O vacancy near the interface of orthorhombic HfO2(100) on amorphous SiO2, 5.7 Å into the amorphous SiO2 from interface 1, at a site bonded to 2 Si
functional: r2SCAN
remark: one site in one model; includes a wider rearrangement of the stack; not converged with the cell's size; the same calculation in HSE06 missed its lab check
position of the 0/-2 level above the valence-band top of orthorhombic HfO2: 4.43 eV